| Compound | Space group | Method | Result |
|---|---|---|---|
| ZrMgTeO6 | P-31c | r2SCAN | Vzz at the Mg nucleus 0.32 ×10²¹ V/m²; (Vxx − Vyy)/Vzz at the Mg site 0.00; unsigned quadrupole coupling constant (QCC) of Mg 1.54 MHz; highest ν_NQR(Mg) 0.463 MHz; Vzz at the Zr nucleus 10.6 ×10²¹ V/m²; (Vxx − Vyy)/Vzz at the Zr site 0.00 |
| PdRh2Mg5 | Pbam | r2SCAN | Vzz at the Rh nucleus 0.56 ×10²¹ V/m²; (Vxx − Vyy)/Vzz at the Rh site 0.72; Vzz at the Pd nucleus 8.38 ×10²¹ V/m²; (Vxx − Vyy)/Vzz at the Pd site 0.36; unsigned quadrupole coupling constant (QCC) of Pd 134 MHz; highest ν_NQR(Pd) 39.2 MHz |
| Sc2VInN | P4/mmm | r2SCAN | Vzz at the Sc nucleus -6.74 ×10²¹ V/m²; (Vxx − Vyy)/Vzz at the Sc site 0.22; unsigned quadrupole coupling constant (QCC) of Sc 35.8 MHz; highest ν_NQR(Sc) 7.65 MHz; Vzz at the V nucleus -9.16 ×10²¹ V/m²; (Vxx − Vyy)/Vzz at the V site 0.00 |
| Bi2PtPd9 | P4/mmm | r2SCAN | Vzz at the Bi nucleus -6.46 ×10²¹ V/m²; (Vxx − Vyy)/Vzz at the Bi site 0.00; unsigned quadrupole coupling constant (QCC) of Bi 65.9 MHz; highest ν_NQR(Bi) 11.0 MHz |
| PuPa3Cs2O12 | R-3m | r2SCAN | Vzz at the Cs nucleus 0.73 ×10²¹ V/m²; (Vxx − Vyy)/Vzz at the Cs site 0.00; unsigned quadrupole coupling constant (QCC) of Cs 0.061 MHz; highest ν_NQR(Cs) 0.013 MHz |
| Ag6Br5Cl | P3m1 | r2SCAN+rVV10 | Vzz at the Cl nucleus 0.53 ×10²¹ V/m²; (Vxx − Vyy)/Vzz at the Cl site 0.00; unsigned quadrupole coupling constant (QCC) of Cl 1.04 MHz; highest ν_NQR(Cl) 0.521 MHz |
| Al4GeO8 | C2/m | r2SCAN | Vzz at the Ge nucleus -8.26 ×10²¹ V/m²; (Vxx − Vyy)/Vzz at the Ge site 0.36; unsigned quadrupole coupling constant (QCC) of Ge 39.2 MHz; highest ν_NQR(Ge) 6.46 MHz |
| Zr2MnTl2S6 | C2/m | r2SCAN+rVV10 | Vzz at the Tl nucleus -9.65 ×10²¹ V/m²; (Vxx − Vyy)/Vzz at the Tl site 0.17; Vzz at the Mn nucleus -0.88 ×10²¹ V/m²; (Vxx − Vyy)/Vzz at the Mn site 0.67; unsigned quadrupole coupling constant (QCC) of Mn 7.01 MHz; highest ν_NQR(Mn) 1.96 MHz |